Task: estimate the hybrid DFT (HSE06) result for intermetallic MgTiIrGa (110) [No. 216] (d_slab = 19.7 Å).
Answer: electron work function 4.15 eV

Task: estimate the r2SCAN+SOC result for the (110) surface of Hf2MoRu [P4/mmm] (11.4 Å film).
Answer: electron work function 4.29 eV